DFT results

Compound & Space group & Case & Theory & Remark & Result \\
\hline
bare (110) face of tungsten & - & MoCl5 adsorbed on a full inhibitor layer of trimethylamine (bound by NMe3 → C3H8N* + ½ H2; 3.4 per nm²), less one molecule per cell,, 1.48 nm² supercell & transition-state theory on rev-vdW-DF2//r2SCAN+rVV10 & not checked against measurements; with estimated vibrations & Arrhenius parameter E$_{a}$ of molecular desorption at 400 °C 3.99 eV; base-10 logarithm of the rate constant for desorption of the intact molecule in s⁻¹ at 250 °C -19.8; base-10 logarithm of the rate constant for desorption of the intact molecule in s⁻¹ at 400 °C -11.2; base-10 logarithm of the rate constant for desorption of the intact molecule in s⁻¹ at 550 °C -5.8 \\
Ti single atom on defective free-standing 1H-MoS$_{2}$ monolayer with a seven-atom vacancy (1 Mo + its 6 S neighbours) & - & - & rev-vdW-DF2 on r2SCAN+rVV10 geometries & the same calculation in r2SCAN+rVV10 missed its lab check; the top is a crossing of two electronic states; the empty opening is metastable & transition-state energy relative to the isolated atom, for passage through the sheet -7.23 eV; ΔE$_{TS}$ for passing through the sheet (ref. adatom on pristine sheet) -4.51 eV \\
Pca21-phase ZrO$_{2}$ doped with 12.5% Gd and 6.25% Si (cation-site basis) and containing 3.12% compensating O vacancies (O-site basis) & - & cell and ions relaxed to zero stress, single Zr$_{26}$Gd$_{4}$Si$_{2}$O$_{62}$ SQS cell, single-domain state, 1 along the long axis, 3 along P measured from the fluorite phase & DFT (PBEsol) & not checked against measurements; the polar phase is strongly distorted; functionals disagree widely & 33 component of the piezoelectric stress tensor e -0.50 C m⁻² \\
dissociative electron attachment to gas-phase Re(OH)$_{4}$ producing Re(OH)$_{3}$⁻ and OH & - & - & B2GP-PLYP-D3(BJ)//ωB97X-D3(BJ) & not checked against measurements & thermodynamic threshold energy at 0 K 2.86 eV \\
amorphous SiO2 with 4.1 OH per nm² & - & reaction O-H* + MoO2Cl2 → O-MoO2Cl* + HCl at a full inhibitor layer of methanesulfonic acid (bound by MeSO3H + OH* → CH3SO3* + H2O; 3.4 per nm²), less one molecule per cell,, 1.45 nm² cell & ωB97M-V//r2SCAN+rVV10 & not checked against measurements; one patch of a glass that a learned potential made; the slab has a lower form & E$_{TS}$ − E(separated reactants) 0.19 eV; ΔE‡ (from the adsorbed state) 0.93 eV; reaction energy from the separated reactants to the adsorbed products 0.09 eV; ΔE, separated reactants → separated products -0.15 eV \\
wurtzite-structure Al$_{0.67}$Sc$_{0.33}$N with 16.7% of its cation sites occupied by Y & - & (0001) layer biaxially strained by +1%, one Al$_{24}$Sc$_{16}$Y$_{8}$N$_{48}$ quasirandom cell, no configurational averaging & DFT (PBEsol) & not checked against measurements & unit-cell edge length a 3.447 Å; unit-cell parameter c 4.865 Å \\
m-phase HfO$_{2}$ (P21/c), uncompensated V_O site fraction 1.56% & - & clamping: polar-phase (111) plane at +2% biaxial strain, orientation: lowest in energy for this phase, cell: Hf$_{32}$O$_{63}$ & DFT-LDA & not checked against measurements & mean static dielectric constant at fixed strain 18.6; out-of-plane static dielectric constant (constant strain, long axis ~55° and twofold axis ~55° from the film normal, normal inside the obtuse angle) 19.3; mean high-frequency relative permittivity 5.34; smallest principal value of ε$_{r}$^S (static) 15.4; intermediate principal value of the clamped static dielectric tensor 19.8; largest principal static dielectric constant at fixed strain 20.6 \\
dissociation of adsorbed cyclo[CH(SiH$_{3}$)CHCHCHCH] into adsorbed Cp and adsorbed SiH$_{3}$ on Si-terminated C54-TiSi$_{2}$(111) & - & - & harmonic transition-state theory on optB88-vdW//rev-vdW-DF2 & the same calculation in rev-vdW-DF2 missed its lab check on barriers; the surface itself rearranges & log10 of the reverse rate constant in s⁻¹ at 300 °C, per site at unit coverages 4.6 \\
gas-phase dissociative ionization e⁻ + RuMe2 → RuMe + CH3⁺ + 2 e⁻ & - & - & PBE0-D3(BJ)//ωB97X-D3(BJ) & not checked against measurements & thermodynamic threshold energy at 0 K 12.27 eV \\
gas-phase reaction Al(CH3)3 + Si(OH)2(OSiH3)2 → Al(OSi(OH)(OSiH3)2)(CH3)2 + CH4 & - & second reactant: a molecular model of a geminal silanol; surface modeled: silica & ωB97M-V//ωB97X-D3(BJ) & not checked against measurements; the new group bends back onto the metal, which a surface may not allow & Δ$_{r}$H(298 K) -178.6 kJ mol⁻¹; Gibbs free energy of reaction at 100 °C and 1 bar -154.8 kJ mol⁻¹; Gibbs free energy of reaction at 200 °C and 1 bar -148.8 kJ mol⁻¹; Gibbs free energy of reaction at 300 °C and 1 bar -142.8 kJ mol⁻¹; Gibbs free energy of reaction at 400 °C and 1 bar -136.8 kJ mol⁻¹ \\
wurtzite ZnO & P63mc & N on O's site next to interstitial H, charge +1, spin 1/2, about Cs symmetry, nucleus: Zn with 3 O at 1.96 to 1.98 Å and 1 N at 1.98 Å, 1.98 Å from the atom with the most spin, mean of 2 alike & DD-PBE0 on HSE06 geometries & the isotropic part lacks core polarization & a$_{iso}$(⁶⁷Zn) -21.3 MHz; ⁶⁷Zn anisotropic hyperfine constant b (A∥ = a + 2b) -2.17 MHz \\
Pca2₁ Hf$_{0.5}$Zr$_{0.5}$O$_{2}$ with 12.5% Er on cation sites, compensated by vacancies on 3.12% of O sites & - & σ = 0, single SQS configuration, Hf$_{14}$Zr$_{14}$Er$_{4}$O$_{62}$ & DFT (PBEsol) & - & mean static dielectric constant at fixed strain 25.7; static dielectric constant along the long a axis at fixed strain 21.6; ε$_{22}$^S (static) 25.8; static k value along the polar c axis at fixed strain 29.6 \\